DFT results

With HSE06, we obtain for interstitial C in beta-Si3N4 in P63/m (net spin 1 μB at charge -1 and 0 μB at charge -2, in a metastable form at charge -1) a mass-weighted displacement ΔQ between the charge states (-1/-2) of 2.94 amu^½ Å and a largest displacement of an atom between the charge states (-1/-2) of 0.51 Å.
Calculations on a N interstitial defect in monoclinic hafnium oxide in P21/c (net magnetization 1 μB (q = 0), 0 μB (q = -1)) with r2SCAN yield a mass-weighted displacement ΔQ between the charge states (0/-1) of 3.92 amu^½ Å and a largest displacement of an atom between the charge states (0/-1) of 0.39 Å.
Calculations on an O monovacancy in cubic yttrium oxide (net magnetization 1 μB (q = +1), 0 μB (q = 0)) with DD-r²SCAN yield a mass-weighted displacement ΔQ between the charge states (+1/0) of 1.72 amu^½ Å and a largest displacement of an atom between the charge states (+1/0) of 0.08 Å.
With HSE06, we obtain for P on O's site in alpha-quartz SiO2 in P3221 (net spin 1 μB at charge +2 and 2 μB at charge +1, in a metastable form at charge +2) (remark: it has rearranged away from the named sites; the spin is unsure) a mass-weighted displacement ΔQ between the charge states (+2/+1) of 8.09 amu^½ Å and a largest displacement of an atom between the charge states (+2/+1) of 0.65 Å.
Calculations on a Si vacancy complexed with substitutional S in silicon (net magnetization 1 μB (q = +1), 0 μB (q = 0)) with HISS (remark: the spin is unsure) yield a mass-weighted displacement ΔQ between the charge states (+1/0) of 4.20 amu^½ Å and a largest displacement of an atom between the charge states (+1/0) of 0.44 Å.
With HSE06, we obtain for a Co-for-Ga substitution in IGZO in P2/m (ordered cation arrangement, net magnetization 4 μB (q = 0), 3 μB (q = -1)) a mass-weighted displacement ΔQ between the charge states (0/-1) of 2.32 amu^½ Å and a largest displacement of an atom between the charge states (0/-1) of 0.16 Å.
Calculations on a N interstitial defect in zinc oxide (net magnetization 2 μB (q = +1), 1 μB (q = 0)) with r2SCAN yield a mass-weighted displacement ΔQ between the charge states (+1/0) of 2.44 amu^½ Å and a largest displacement of an atom between the charge states (+1/0) of 0.14 Å.
With DD-r²SCAN, we obtain for a Ga monovacancy complexed with an As-for-N substitution in gallium nitride (net magnetization 0 μB (q = -1), 1 μB (q = -2)) (remark: the same atoms are lower as another defect; one charge is never the lowest (negative U)) a mass-weighted displacement ΔQ between the charge states (-1/-2) of 2.31 amu^½ Å and a largest displacement of an atom between the charge states (-1/-2) of 0.18 Å.
Calculations on a Cd-for-Si substitution in 4H-silicon carbide (Si_h site, net magnetic moment 1 μB when the charge is -1 and 0 μB when it is -2) with r2SCAN yield a mass-weighted displacement ΔQ between the charge states (-1/-2) of 0.64 amu^½ Å and a largest displacement of an atom between the charge states (-1/-2) of 0.05 Å.
Calculations on Si on N's site in wurtzite AlN in P63mc (net spin 2 μB at charge +1 and 1 μB at charge 0) with HISS yield a mass-weighted displacement ΔQ between the charge states (+1/0) of 1.71 amu^½ Å and a largest displacement of an atom between the charge states (+1/0) of 0.24 Å.
With HSE06, we obtain for near-interface oxygen vacancy in a-HfO2/a-InGaZnO4 (layer: amorphous InGaZnO4, distance from interface 1: 2.7 Å, bonded atoms: 1 Ga + 1 In + 1 Zn) (remark: one site in one model; one charge is only metastable; the glass itself may hold the carrier; a lower structure may be missing; this method missed its lab check; includes rebonding) a mass-weighted displacement ΔQ between the charge states (+2/0) of 22.5 amu^½ Å.
Calculations on a Rh-for-Al substitution in corundum (alumina) (net magnetization 1 μB (q = -3), 0 μB (q = -4)) with r2SCAN (remark: one charge is never the lowest (negative U); an unsure charge correction) yield a mass-weighted displacement ΔQ between the charge states (-3/-4) of 4.27 amu^½ Å and a largest displacement of an atom between the charge states (-3/-4) of 0.36 Å.
With HSE06, we obtain for an O monovacancy complexed with an O monovacancy in beta-gallium oxide (first O site 3-coordinate by Ga, mean 1.91 Å, second O site 4-coordinate by Ga, mean 2.01 Å, spin-only moments 1 μB (charge +3) and 0 μB (charge +2), charge +2 in a higher-lying local minimum) (remark: one charge is never the lowest (negative U); the pair isn't bound at some charges) a mass-weighted displacement ΔQ between the charge states (+3/+2) of 5.17 amu^½ Å and a largest displacement of an atom between the charge states (+3/+2) of 0.53 Å.
Calculations on a P-for-Si substitution in hafnon (hafnium silicate) (net magnetization 0 μB (q = +1), 1 μB (q = 0)) with HSE06 (remark: one charge is never the lowest (negative U)) yield a mass-weighted displacement ΔQ between the charge states (+1/0) of 3.56 amu^½ Å and a largest displacement of an atom between the charge states (+1/0) of 0.38 Å.
With HSE06, we obtain for a Si monovacancy near the interface between HfO2 and Si(001) (0.3 Å into the Si from interface 1, the upper (001) face of Si against HfO2, at a site bonded to 2 O + 2 Si) (remark: one site in one model; includes a wider rearrangement of the stack; not converged with the cell's size; this method missed its lab check; includes rebonding) a mass-weighted displacement ΔQ between the charge states (0/-2) of 16.3 amu^½ Å.
Calculations on near-interface oxygen vacancy in a-HfO2/a-InGaZn4O7 (distance to interface 1 = 6.7 Å, in a-InGaZn4O7, nearest neighbors 2 × Ga, 1 × Zn) with HSE06 (remark: one site in one model; one charge is only metastable; the glass itself may hold the carrier; not converged with the cell's size; a lower structure may be missing; this method missed its lab check; includes rebonding) yield a mass-weighted displacement ΔQ between the charge states (+2/0) of 16.6 amu^½ Å.
With HSE06, we obtain for a Co-for-Hf substitution in ordered Hf0.5Zr0.5O2 in Pc (total spin moment of 4 μB in the +1 charge state and 5 μB in the 0 charge state, with a metastable structure in the +1 charge state) (remark: the same atoms are lower as another defect; may be a broken-symmetry spin state) a mass-weighted displacement ΔQ between the charge states (+1/0) of 3.09 amu^½ Å and a largest displacement of an atom between the charge states (+1/0) of 0.15 Å.
With DD-r²SCAN, we obtain for a Sc-for-In substitution in bixbyite indium oxide (on In bonded to 6 O at 2.19 Å on average, magnetization 1 μB per cell at charge +1 and 0 μB per cell at charge 0) a mass-weighted displacement ΔQ between the charge states (+1/0) of 3.00 amu^½ Å and a largest displacement of an atom between the charge states (+1/0) of 0.24 Å.
With HISS, we obtain for interstitial Mn in zinc-blende SiGe in F-43m (an ordered alloy, net spin 5 μB at charge +2 and 4 μB at charge +1) a mass-weighted displacement ΔQ between the charge states (+2/+1) of 1.35 amu^½ Å and a largest displacement of an atom between the charge states (+2/+1) of 0.08 Å.
Calculations on Re on Zr's site in monoclinic ZrO2 in P21/c (net spin 2 μB at charge -1 and 1 μB at charge -2, in a metastable form at charge -2) with HISS (remark: one charge is never the lowest (negative U)) yield a mass-weighted displacement ΔQ between the charge states (-1/-2) of 2.06 amu^½ Å and a largest displacement of an atom between the charge states (-1/-2) of 0.14 Å.